Computed values

formula, symmetry, functional, remark, enthalpy of formation [eV per atom]
GaSi3, Fm-3m, DFT-LDA, -, 0.39
InPb2N, P63/mmc, r2SCAN meta-GGA, doubtful: it includes the strain energy of another functional's geometry, 0.35
Y3CH5, P-62m, r2SCAN meta-GGA, -, -0.34
CaFe4P2, P42/mnm, DFT (PBE), -, -0.54
Ag9InSb2, P-6m2, DFT (PBE), -, 0.10
WReS2Se2, P3m1, DFT (PBE), doubtful: it includes the strain energy of another functional's geometry, -0.43
Hf2WVO8, Cmmm, r2SCAN+rVV10, -, -3.08
Sr2AgAuP2, P-6m2, DFT-LDA, -, -0.92
NbMoCN, P3m1, MACE-MPA-0 (machine-learned potential), -, -0.42
Ni3Sn2Bi2, C2/m, DFT (PBEsol), -, -0.13
Li3Ag3Cl5Br, P3m1, DFT-LDA, -, -1.35
CrB-type YGe, Cmcm, DFT (PBEsol), doubtful: it includes the strain energy of another functional's geometry, -0.96